| Crystal | Case | Method | Remark | Surface stress along the cell's 5.19 Å edge (positive if tensile) [N/m] | Surface stress perpendicular to the cell's 5.19 Å edge (positive if tensile) [N/m] | Magnitude of the shear surface stress along the cell's 5.19 Å edge [N/m] |
|---|---|---|---|---|---|---|
| a free-standing (001) film of 6 cation layers cut from tetragonal (P42/nmc) HfO2 | indexed on a 3.6 × 3.6 × 5.2 Å cell, at +3% biaxial strain, bare | r2SCAN+rVV10 | not checked against measurements; it may have no barrier to the lower form; only metastable | -5.73 | -5.70 | 2.35 |